First-principles data

compound, system, functional, remark, "E_B(C 1s) (adsorbate-free surface E_vac = 0, calibrated to one experimental line) [eV]"
(101) face of alpha-cristobalite SiO2 carrying 4.9 hydroxyls per square nanometre as single silanols, "C atom (in C8H21HfN2; bonded to 3 H and C; one of 4 alike) of the adsorbed product of the step O-Hf(NEt2)3* → O-HfH(NEt2)2* + EtN=CHMe (earlier: Hf(NEt2)4 binds at O-H and loses NEt2 as HNEt2), surface coverage 0.61 nm⁻²", PBEsol ΔSCF on r2SCAN+rVV10 geometries, "its lab check passed, but had no case like this; the product may have lower forms", 290.03